First-principles data

formula	system	functional	remark	result
H diffusion along the Σ5 (001) twist grain boundary in bcc Mo	-	DFT-r2SCAN	this method missed its lab check	relative energy of substitutional H, referenced to the most stable H state there 1.43 eV; ΔE(H_i) relative to the most stable H state there 0.00 eV
H diffusion along the coincidence interface of Ru(0001) with Al-terminated α-Al2O3(0001)	near-coincidence 3:1 cell, rotated through 30°, Al2O3 layer under -1.6% and -1.6% in-plane strain	RPBE	the same calculation in r2SCAN missed its lab check; an idealized interface; the cell's two interfaces act on each other across the thin layer	relative energy of substitutional H, referenced to the most stable H state there 0.92 eV
H diffusion in bulk Al	-	DFT-PBEsol	the same calculation in r2SCAN missed its lab check	relative energy of substitutional H, referenced to the most stable H state there 0.42 eV; ΔE(H_i) relative to the most stable H state there 0.00 eV